{"formula": "c-indium(III) oxide", "case": "Mo_In–F_i center, charge 0, spin 1, on the In site with 6 O at a mean 2.19 Å, about C1 symmetry, nucleus: In with 6 O at 2.11 to 2.21 Å, 3.41 Å from the atom with the most spin", "xc": "hybrid DFT (HSE06)", "indium-115 quadrupole coupling constant eQV_zz/h [MHz]": 189, "η_Q": 0.69, "spin-up minus spin-down electron count in the atom's Voronoi cell [electrons]": 0.006, "site-projected net spin of s character (PAW sphere) [electrons]": 0.005, "net p-electron spin within the atom's projector augmented-wave sphere [electrons]": 0.001}
{"formula": "monoclinic IGZO", "sg": "P2/m, No. 10", "case": "W_In, Ga and Zn ordered in rows, charge +1, spin 1, on the In site with 6 O at a mean 2.19 Å, about C2h symmetry, nucleus: In with 6 O at 2.14 to 2.24 Å, 3.33 Å from the atom with the most spin, mean of 4 alike", "xc": "r2SCAN on HSE06 geometries", "remark": "sensitive to the k-mesh", "indium-115 quadrupole coupling constant eQV_zz/h [MHz]": 146, "spin-up minus spin-down electron count in the atom's Voronoi cell [electrons]": 0.021}